First-principles data

Calculations on an O atom (bonded to 1 Si at 1.63 Å, 1 Hf at 2.08 Å and 1 Zr at 2.34 Å; 3.2 Å from the defect's centre; at the interface) at an O vacancy with added F (charge 0; spin moment 1 μB; 0.7 Å into the orthorhombic Hf0.5Zr0.5O2 from the interface) in a stack of orthorhombic Hf0.5Zr0.5O2(100)/amorphous SiO2 stack with HSE06 hybrid DFT (remark: one small model of the interface; the alloy is an ordered stand-in) yield a q_O (IAO, ground state) of -0.85 e.
With HSE06 hybrid DFT, we obtain for an added O atom (bonded to 1 Ga at 1.82 Å and 1 In at 2.03 Å with an angle of 132°; 1.6 Å into the In0.5Ga0.5As from the interface) at an As dangling bond (backed by one As, one Ga and one In) with O in place of the As (charge -2; 1.6 Å into the In0.5Ga0.5As from the interface) in a stack of Al2O3/In0.5Ga0.5As(001) stack (As-terminated substrate) (remark: one small model of the interface; the alloy is an ordered stand-in; includes a wider rearrangement of the stack) a q_O (IAO, ground state) of -0.84 e.
Calculations on an O atom (bonded to 3 Zr at 2.02 to 2.12 Å; 2.7 Å from the defect's centre; 4.3 Å into the amorphous ZrO2 from the interface) at an O vacancy (charge +1; spin moment 1 μB; 5.6 Å into the amorphous ZrO2 from the interface) in a stack of a-ZrO2/a-Al2O3 stack with HSE06 hybrid DFT (remark: one small model of the interface; includes a wider rearrangement of the stack) yield a q_O (IAO, ground state) of -0.76 e.
Calculations on an O atom (bonded to 1 Al at 1.76 Å, 1 Hf at 2.09 Å and 1 Zr at 2.12 Å; 5.1 Å from the defect's centre; 0.1 Å into the orthorhombic Hf0.5Zr0.5O2 from the interface) at interstitial O (charge 0; 4.1 Å into the amorphous Al2O3 from the interface) in a stack of orthorhombic Hf0.5Zr0.5O2(100)/amorphous Al2O3 stack with HSE06 hybrid DFT (remark: one small model of the interface; the alloy is an ordered stand-in; a lower structure may be missing) yield a q_O (IAO, ground state) of -0.82 e.
With HSE06 hybrid DFT, we obtain for an added O atom (bonded to 2 Si at 1.60 to 1.62 Å with an angle of 125°; 0.7 Å into the amorphous SiO2 from the interface) at a Si dangling bond (backed by two N and one O) with added O (charge -1; 0.1 Å into the amorphous Si3N4 from the interface) in a stack of SiO2/Si3N4 interface (remark: one small model of the interface; a lower structure may be missing) a q_O (IAO, ground state) of -0.92 e.
With HSE06 hybrid DFT, we obtain for an added O atom (bonded to 2 Si at 1.60 to 1.64 Å with an angle of 141°; 0.1 Å into the amorphous SiO2 from the interface) at an N dangling bond (backed by two Si) with O in place of the N (charge 0; 0.1 Å into the amorphous SiO2 from the interface) in a stack of nitrided SiO2 on Si0.75Ge0.25(110) strained to Si (remark: one small model of the interface) a q_O (IAO, ground state) of -0.90 e.
Calculations on an O atom (bonded to 1 Si at 1.63 Å and 2 Al at 1.84 to 2.15 Å; 2.7 Å from the defect's centre; 0.3 Å into the amorphous SiO2 from the interface) at an O vacancy with added 2 H (charge 0; 1.3 Å into the amorphous Al2O3 from the interface) in a stack of a-Al2O3/a-SiO2 stack with HSE06 hybrid DFT (remark: one small model of the interface) yield a q_O (IAO, ground state) of -0.91 e.
Calculations on an O atom (bonded to 2 Si at 1.67 to 1.69 Å and 1 Hf at 2.48 Å; 0.6 Å into the amorphous SiO2 from the SiO2/HfO2 interface nearest the channel's lower face) in a stack of HfO2/SiO2 on Si0.5Ge0.5(001) strained to Si with HSE06 hybrid DFT (remark: one small model of the interface; the alloy is an ordered stand-in) yield a q_O (IAO, ground state) of -0.91 e.
Calculations on an O atom (bonded to 1 Ga at 1.80 Å and 2 Zn at 1.91 to 2.00 Å; 0.8 Å from the defect's centre; 2.6 Å into the amorphous InGaZn4O7 from the interface) at an O vacancy (charge +2; 2.0 Å into the amorphous InGaZn4O7 from the interface) in a stack of a-HfO2/a-InGaZn4O7 stack with HSE06 hybrid DFT (remark: one small model of the interface; includes a wider rearrangement of the stack; atoms move off their sites) yield a q_O (IAO, ground state) of -1.12 e.
With HSE06 on HSE06+D3(BJ) geometries, we obtain for an O atom (bonded to 4 Hf at 2.11 to 2.27 Å; 2.6 Å from the defect's centre; 5.0 Å into the amorphous HfO2 from the interface) at an O vacancy (charge 0; 6.4 Å into the amorphous HfO2 from the interface) in a stack of a-HfO2-coated WSe2 monolayer (remark: one small model of the interface) a q_O (IAO, ground state) of -0.80 e.
Calculations on an O atom (bonded to 3 Hf at 2.10 to 2.13 Å; 4.4 Å from the defect's centre; 4.4 Å into the amorphous HfO2 from the interface) at interstitial O (charge -2; 5.8 Å into the amorphous HfO2 from the interface) in a stack of amorphous HfO2 on amorphous InGaZnO4 with HSE06 hybrid DFT (remark: one small model of the interface; includes a wider rearrangement of the stack; atoms move off their sites) yield a q_O (IAO, ground state) of -0.81 e.
Calculations on an O atom (bonded to 2 Al at 1.84 to 1.87 Å and 1 Ga at 1.85 Å; 3.0 Å from the defect's centre; 0.8 Å into the amorphous Al2O3 from the interface at the Ga face (0001) of Al0.25Ga0.75N) at a Ga dangling bond (backed by three N) with added OH (charge 0; 0.3 Å into the amorphous Al2O3 from the interface at the Ga face (0001) of Al0.25Ga0.75N) in a stack of Al2O3-covered Al0.25Ga0.75N(0001) with HSE06 hybrid DFT (remark: one small model of the interface; the glass has partly ordered) yield a q_O (IAO, ground state) of -0.83 e.
With HSE06 hybrid DFT, we obtain for an O atom (bonded to 2 Si at 1.66 to 1.67 Å with an angle of 130°; bonded to the added Si; 0.4 Å into the amorphous HfO2 from the SiO2/HfO2 interface nearest the channel's lower face) at Si on Hf's site (charge 0; 1.9 Å into the amorphous HfO2 from the SiO2/HfO2 interface nearest the channel's lower face) in a stack of HfO2/SiO2/Si(001) (remark: one small model of the interface; includes a wider rearrangement of the stack) a q_O (IAO, ground state) of -0.91 e.
With HSE06 hybrid DFT, we obtain for an O atom (bonded to 3 Al at 1.71 to 1.95 Å; 2.1 Å from the defect's centre; 0.9 Å into the amorphous Al2O3 from the interface) at an O vacancy (charge +2; 1.9 Å into the amorphous Al2O3 from the interface) in a stack of amorphous Al2O3 on β-Ga2O3(-201) (remark: one small model of the interface; the glass has partly ordered) a q_O (IAO, ground state) of -0.88 e.
Calculations on an O atom (bonded to 3 Hf at 2.04 to 2.16 Å; 5.1 Å from the defect's centre; 5.8 Å into the amorphous HfO2 from the other interface) at an O vacancy (charge -2; spin moment 2 μB; 5.1 Å into the amorphous HfO2 from the interface) in a stack of a-HfO2/a-Al2O3 stack with HSE06 hybrid DFT (remark: one small model of the interface; includes a wider rearrangement of the stack) yield a q_O (IAO, ground state) of -0.79 e.
Calculations on an O atom (bonded to 2 Si at 1.61 to 1.65 Å with an angle of 162°; 4.6 Å from the defect's centre; 0.6 Å into the amorphous SiO2 from the interface) at a Si vacancy with added H (charge +1; 3.1 Å into the Si from the interface) in a stack of SiO2 on Si(001) (model 3) with HSE06 hybrid DFT (remark: one small model of the interface; atoms move off their sites) yield a q_O (IAO, ground state) of -0.89 e.
With HSE06 hybrid DFT, we obtain for an O atom (bonded to 2 Ge at 1.74 to 1.77 Å with an angle of 129°; 4.2 Å from the defect's centre; at the interface) at a Ge dangling bond (backed by three Ge) (charge -1; 1.1 Å into the Ge from the interface) in a stack of GeO2-on-germanium system with (001) substrate orientation (remark: one small model of the interface) a q_O (IAO, ground state) of -0.83 e.
With HSE06 hybrid DFT, we obtain for an O atom (bonded to 1 Si at 1.64 Å and 2 Hf at 2.26 to 2.33 Å; 2.6 Å from the defect's centre; 1.0 Å into the amorphous HfO2 from the interface) at interstitial H (charge -1; 1.5 Å into the amorphous SiO2 from the interface) in a stack of a-HfO2/a-SiO2 stack (remark: one small model of the interface) a q_O (IAO, ground state) of -0.89 e.